LDA on r2SCAN+rVV10 geometries predicts that an unsupported 6-cation-layer (010) slab cleaved from ferroelectric o-ZrO$_2$ (Pca21) (Ps ∥ c, 2×1 supercell, clean faces, 1 Ge-for-Zr substitution(s) per 54 Å², located in the surface cation layer) (remark: not checked against measurements) has an energy of solution of germanium from rutile GeO$_2$, forming monoclinic ZrO$_2$ of -0.117 eV per Ge and a vacuum-level offset of the doped film minus that of the undoped film (dopant-side face relative to the opposite face) of -0.18 eV.

LDA on r2SCAN+rVV10 geometries predicts that an unsupported 6-cation-layer Hf$_{0.5}$Zr$_{0.5}$O$_2$ (111) slab cleaved from the monoclinic P21/c phase (Hf and Zr in alternate planes, bare, doped with 1 Ge for Hf per 49 Å² cell, dopants in the middle layers) (remark: not checked against measurements) has an energy of solution of germanium from rutile GeO$_2$, forming monoclinic HfO$_2$ of 1.118 eV per Ge and a magnitude of the doping-induced change in the vacuum-level step of 0.19 eV.